Cu, (111)-oriented surface | DFT-r2SCAN | surface energy 1.59 J/m² [lab value: Cu (Fm-3m): mean surface energy = 1.72 J/m² (polycrystal)]
TiMo$_3$ in Immm, (010)-oriented surface | DFT-r2SCAN | surface energy 2.84 J/m²
Ti4SiC2 in Cmcm, (130) surface | DFT-r2SCAN | surface energy 1.96 J/m²
RbK2TbV2O8 (0001) surface in P-3m1 | DFT-r2SCAN | surface energy 0.40 J/m²
Ba2CrNbO6 in P63/mmc, (10-10) surface | r2SCAN+U | surface energy 1.28 J/m²
columbite-type NiV2O6 in Pbcn, (111) surface | r2SCAN+U | surface energy 0.81 J/m²
Ag$_2$MgSiS$_4$ in I$\bar{4}$2m, (101)-oriented surface | r2SCAN+rVV10 | surface energy 0.61 J/m²
silver gold telluride Ag3AuTe2 in I4_132, (110) face | r2SCAN+rVV10 | surface energy 0.46 J/m²
V2As24O41 in P222, (111) surface | DFT-r2SCAN (remark: perhaps lowered by a distortion) | surface energy 0.06 J/m²
Tm$_2$Hg in Pnma, (011)-oriented surface | r2SCAN+rVV10 | surface energy 1.54 J/m²
ZrMo$_7$ in P4/mmm, (111)-oriented surface | DFT-r2SCAN | surface energy 3.03 J/m²
T2-Mo$_5$SiB$_2$, (105)-oriented surface | DFT-r2SCAN | surface energy 3.12 J/m²
HfTiN in P3m1, (01$\bar{1}$2)-oriented surface | DFT-r2SCAN | surface energy 2.04 J/m²
Sr$_3$Ga$_4$O$_9$ in P$\bar{1}$, (101)-oriented surface | DFT-r2SCAN | surface energy 1.00 J/m²
FeIn$_3$ in P4$_2$/mnm, (111)-oriented surface | DFT-r2SCAN | surface energy 0.73 J/m²
Co$_3$Ga$_7$ in Im$\bar{3}$m, (110)-oriented surface | DFT-r2SCAN | surface energy 1.16 J/m²
Sr4Nb5O15 in C2/m, (40-1) surface | DFT-r2SCAN | surface energy 1.19 J/m²
Cs$_2$WO$_4$ in Pnma, (100)-oriented surface | r2SCAN+rVV10 | surface energy 0.37 J/m²
Sb$_3$Se$_4$ in C2/m, (11$\bar{1}$)-oriented surface | r2SCAN+rVV10 | surface energy 0.20 J/m²
TiV$_2$O$_4$ in Fd$\bar{3}$m, (331)-oriented surface | r2SCAN+U | surface energy 1.77 J/m²
MgRh$_2$P in Pnma, (011)-oriented surface | DFT-r2SCAN | surface energy 1.30 J/m²
RbNbTeO$_6$ in Imma, (010)-oriented surface | DFT-r2SCAN | surface energy 1.04 J/m²
K$_2$VTe$_3$O$_{12}$ in R$\bar{3}$m, (01$\bar{1}$5)-oriented surface | DFT-r2SCAN | surface energy 0.77 J/m²
BaPdSn$_3$ in I4mm, (103)-oriented surface | DFT-r2SCAN | surface energy 0.68 J/m²
TaMo$_2$B$_2$ in P4/mbm, (201)-oriented surface | DFT-r2SCAN | surface energy 2.67 J/m²
Mn$_5$Ga in Cmmm, (111)-oriented surface | DFT-r2SCAN | surface energy 1.66 J/m²
Ga$_3$AlN$_4$ in Cm, (31$\bar{3}$)-oriented surface | DFT-r2SCAN | surface energy 2.09 J/m²
Mg$_4$TeSe$_3$ in Pmn2$_1$, (100)-oriented surface | DFT-r2SCAN | surface energy 0.46 J/m²
WMo in Cmmm, (110) surface | DFT-r2SCAN | surface energy 3.44 J/m²
Y$_2$GaAs in Cmcm, (111)-oriented surface | DFT-r2SCAN | surface energy 0.95 J/m²
HfTaC in Pnma, (201)-oriented surface | DFT-r2SCAN | surface energy 2.67 J/m²
Sc$_3$ZrO in R3m, (10$\bar{1}$1)-oriented surface | DFT-r2SCAN | surface energy 1.47 J/m²